Within harmonic transition-state theory on r2SCAN+rVV10//rev-vdW-DF2, the reaction BH3* + F* → BH2* + HF* on Mo(110) precovered with 10.7 F per nm² (1.12 nm² cell) (remark: the same calculation in rev-vdW-DF2 missed its lab check on clean surfaces' barriers; the layer rearranges into a higher form than its reference, and a lower one may exist; an adsorbed state may be short-lived; the layer has a lower arrangement that the search missed) is found to have a log10 of the backward rate constant in s⁻¹ (300 °C, per site at unit coverages) of 6.7.